## intermetallic CaYPt2 (P4/mmm), uniaxially strained by -0.75% along [001]
DFT (r2SCAN) results
mean transverse strain: 0.208 %

## Sr2NiCuSb2 (P-6m2)
hybrid DFT (HSE06) results
density of states within about 0.2 eV of the Fermi level: 0.223 states/eV per atom

## AsBi3Ga4 (P-43m)
OFR2 results
volume: 28.9 Å³/atom

## Li2Na2S3SeZr (P1)
DFT (r2SCAN) results
lowest optical phonon at the zone centre (negative if imaginary): 49.02 cm⁻¹
mean electronic relative permittivity: 3.585
long-wavelength refractive index (mean over directions): 1.893

## Ge2S6Sn (C2/c)
DFT (PBEsol) results
lowest optical phonon at the zone centre (negative if imaginary): 45.11 cm⁻¹
mean electronic relative permittivity: 6.599
long-wavelength refractive index (mean over directions): 2.569

## AsBaFe2Sb (I4mm)
hybrid DFT (HSE06) results
remark: doubtful: a missing or small moment may come from starting with too little spin, or none
formation energy: 0.15 eV/atom

## cubic SbTi3
AM05 results
density of states within about 0.2 eV of the Fermi level: 1.651 states/eV per atom

## Li2NaS6Se3 (Imm2)
DFT (PBEsol) results
density of states within about 0.4 eV of the Fermi level: 0.250 states/eV per atom
highest zone-centre vibration of the computed cell: 415.9 cm⁻¹

## intermetallic LaIr2Ga2 (I4/mmm)
hybrid DFT (HSE06) results
remark: doubtful: it includes the strain energy of another functional's geometry
formation energy: -0.87 eV/atom

## intermetallic PdIn2 (I4/mcm), (100)-plane biaxial strain: +0.8%
r2SCAN+rVV10+SOC results
density of states within about 0.2 eV of the Fermi level: 0.360 states/eV per atom

## S2Se2SnV (P-3m1), (0001)-plane biaxial strain: +2%, cell clamped out of plane
PBEsol+DMFT results
computed band gap: 0.00 eV

## BaCaCdSe3 (barium calcium cadmium selenide) (Cmcm)
r2SCAN0 results
computed band gap: 3.73 eV